formula & space group & theory & result \\
\hline
HfZr$_{6}$Al & P4/mmm, tetragonal & r2SCAN & imaginary part of the dielectric constant due to interband transitions at 0.5 eV 97; imaginary part of the dielectric constant due to interband transitions at 0.75 eV 72; imaginary part of the dielectric constant due to interband transitions at 1 eV 50; imaginary part of the dielectric constant due to interband transitions at 1.25 eV 35; imaginary part of the dielectric constant due to interband transitions at 1.5 eV 32; imaginary part of the dielectric constant due to interband transitions at 2 eV 23 \\
InTe & Pm$\bar{3}$m, cubic & r2SCAN+rVV10 & imaginary part of the dielectric constant due to interband transitions at 0.5 eV 1.8; imaginary part of the dielectric constant due to interband transitions at 0.75 eV 1.6; imaginary part of the dielectric constant due to interband transitions at 1 eV 7.9; imaginary part of the dielectric constant due to interband transitions at 1.25 eV 14; imaginary part of the dielectric constant due to interband transitions at 1.5 eV 19; imaginary part of the dielectric constant due to interband transitions at 2 eV 11 \\
Nb$_{5}$AlSb$_{2}$ & I4/mcm, tetragonal & r2SCAN & imaginary part of the dielectric constant due to interband transitions at 0.5 eV 75; imaginary part of the dielectric constant due to interband transitions at 0.75 eV 53; imaginary part of the dielectric constant due to interband transitions at 1 eV 40; imaginary part of the dielectric constant due to interband transitions at 1.25 eV 35; imaginary part of the dielectric constant due to interband transitions at 1.5 eV 29; imaginary part of the dielectric constant due to interband transitions at 2 eV 23 \\
Y$_{4}$Ru$_{3}$Pt & Pmmm, orthorhombic & r2SCAN & imaginary part of the dielectric constant due to interband transitions at 3 eV 9.8; imaginary part of the dielectric constant due to interband transitions at 5 eV 9.2 \\
YRu2Ga2B & P4/mmm & r2SCAN & imaginary part of the dielectric constant due to interband transitions at 0.5 eV 48; imaginary part of the dielectric constant due to interband transitions at 0.75 eV 44; imaginary part of the dielectric constant due to interband transitions at 1 eV 36; imaginary part of the dielectric constant due to interband transitions at 1.25 eV 21; imaginary part of the dielectric constant due to interband transitions at 1.5 eV 14; imaginary part of the dielectric constant due to interband transitions at 2 eV 15 \\
C & Fmmm, orthorhombic & r2SCAN+rVV10 & imaginary part of the dielectric constant due to interband transitions at 3 eV 5.2; imaginary part of the dielectric constant due to interband transitions at 5 eV 3.6 \\
SrAg2ZnAl & Imm2 & r2SCAN & imaginary part of the dielectric constant due to interband transitions at 0.5 eV 33; imaginary part of the dielectric constant due to interband transitions at 0.75 eV 38; imaginary part of the dielectric constant due to interband transitions at 1 eV 33; imaginary part of the dielectric constant due to interband transitions at 1.25 eV 28; imaginary part of the dielectric constant due to interband transitions at 1.5 eV 28; imaginary part of the dielectric constant due to interband transitions at 2 eV 15 \\
Ni2Cu & P-3m1 & r2SCAN & imaginary part of the dielectric constant due to interband transitions at 3 eV 11; imaginary part of the dielectric constant due to interband transitions at 5 eV 4.1 \\
BaNb$_{4}$O$_{5}$F & P4/mmm, tetragonal & r2SCAN & imaginary part of the dielectric constant due to interband transitions at 0.5 eV 0.79; imaginary part of the dielectric constant due to interband transitions at 0.75 eV 6.5; imaginary part of the dielectric constant due to interband transitions at 1 eV 16; imaginary part of the dielectric constant due to interband transitions at 1.25 eV 20; imaginary part of the dielectric constant due to interband transitions at 1.5 eV 11; imaginary part of the dielectric constant due to interband transitions at 2 eV 8.6 \\
NiPd3Te2 & Ibam & r2SCAN & imaginary part of the dielectric constant due to interband transitions at 0.5 eV 73; imaginary part of the dielectric constant due to interband transitions at 0.75 eV 36; imaginary part of the dielectric constant due to interband transitions at 1 eV 27; imaginary part of the dielectric constant due to interband transitions at 1.25 eV 22; imaginary part of the dielectric constant due to interband transitions at 1.5 eV 16; imaginary part of the dielectric constant due to interband transitions at 2 eV 11 \\
Sc$_{3}$IrC$_{4}$ & Immm, orthorhombic & r2SCAN & imaginary part of the dielectric constant due to interband transitions at 3 eV 12; imaginary part of the dielectric constant due to interband transitions at 5 eV 7.7 \\
SrCaAu$_{10}$ & Pmmm, orthorhombic & r2SCAN & imaginary part of the dielectric constant due to interband transitions at 0.5 eV 50; imaginary part of the dielectric constant due to interband transitions at 0.75 eV 16; imaginary part of the dielectric constant due to interband transitions at 1 eV 11; imaginary part of the dielectric constant due to interband transitions at 1.25 eV 8.7; imaginary part of the dielectric constant due to interband transitions at 1.5 eV 8.3; imaginary part of the dielectric constant due to interband transitions at 2 eV 13 \\
Ba$_{3}$Pt$_{2}$Zn$_{4}$ & C2/m, monoclinic & r2SCAN & imaginary part of the dielectric constant due to interband transitions at 3 eV 9.1; imaginary part of the dielectric constant due to interband transitions at 5 eV 4.1 \\
Ti8Zn & I4/mmm & r2SCAN & imaginary part of the dielectric constant due to interband transitions at 3 eV 16; imaginary part of the dielectric constant due to interband transitions at 5 eV 5.5 \\
ScPdAg & Cmcm & r2SCAN & imaginary part of the dielectric constant due to interband transitions at 0.5 eV 35; imaginary part of the dielectric constant due to interband transitions at 0.75 eV 31; imaginary part of the dielectric constant due to interband transitions at 1 eV 27; imaginary part of the dielectric constant due to interband transitions at 1.25 eV 22; imaginary part of the dielectric constant due to interband transitions at 1.5 eV 22; imaginary part of the dielectric constant due to interband transitions at 2 eV 14 \\
Ca$_{2}$Mg$_{2}$GeSi & P$\bar{6}$m2, hexagonal & r2SCAN & imaginary part of the dielectric constant due to interband transitions at 3 eV 12; imaginary part of the dielectric constant due to interband transitions at 5 eV 6.7 \\
Cu2Au6Al & P42/mnm & r2SCAN & imaginary part of the dielectric constant due to interband transitions at 3 eV 8.3; imaginary part of the dielectric constant due to interband transitions at 5 eV 5.2 \\
Y$_{2}$Pt$_{3}$ & C2/m, monoclinic & r2SCAN & imaginary part of the dielectric constant due to interband transitions at 3 eV 15; imaginary part of the dielectric constant due to interband transitions at 5 eV 7.2 \\
ZrPt$_{2}$Zn & Fm$\bar{3}$m, cubic & r2SCAN & imaginary part of the dielectric constant due to interband transitions at 3 eV 9.5; imaginary part of the dielectric constant due to interband transitions at 5 eV 12 \\
ZrMnFe & Imma & r2SCAN & imaginary part of the dielectric constant due to interband transitions at 3 eV 14; imaginary part of the dielectric constant due to interband transitions at 5 eV 10 \\
Y$_{2}$NiGa & P4/mmm, tetragonal & r2SCAN & imaginary part of the dielectric constant due to interband transitions at 0.5 eV 57; imaginary part of the dielectric constant due to interband transitions at 0.75 eV 43; imaginary part of the dielectric constant due to interband transitions at 1 eV 29; imaginary part of the dielectric constant due to interband transitions at 1.25 eV 23; imaginary part of the dielectric constant due to interband transitions at 1.5 eV 18; imaginary part of the dielectric constant due to interband transitions at 2 eV 18 \\
SrAl$_{2}$Si$_{2}$ & P$\bar{3}$m1, trigonal & r2SCAN & imaginary part of the dielectric constant due to interband transitions at 0.5 eV 0.70; imaginary part of the dielectric constant due to interband transitions at 0.75 eV 0.24; imaginary part of the dielectric constant due to interband transitions at 1 eV 0.18; imaginary part of the dielectric constant due to interband transitions at 1.25 eV 3.4; imaginary part of the dielectric constant due to interband transitions at 1.5 eV 8.5; imaginary part of the dielectric constant due to interband transitions at 2 eV 9.7 \\
Sr3YFe2O9 & P-3m1 & r2SCAN+U & imaginary part of the dielectric constant due to interband transitions at 0.5 eV 14; imaginary part of the dielectric constant due to interband transitions at 0.75 eV 4.2; imaginary part of the dielectric constant due to interband transitions at 1 eV 4.6; imaginary part of the dielectric constant due to interband transitions at 1.25 eV 3.9; imaginary part of the dielectric constant due to interband transitions at 1.5 eV 3.4; imaginary part of the dielectric constant due to interband transitions at 2 eV 2.8 \\
YCo$_{3}$Al$_{2}$ & P6/mmm, hexagonal & r2SCAN & imaginary part of the dielectric constant due to interband transitions at 0.5 eV 89; imaginary part of the dielectric constant due to interband transitions at 0.75 eV 67; imaginary part of the dielectric constant due to interband transitions at 1 eV 37; imaginary part of the dielectric constant due to interband transitions at 1.25 eV 26; imaginary part of the dielectric constant due to interband transitions at 1.5 eV 18; imaginary part of the dielectric constant due to interband transitions at 2 eV 17 \\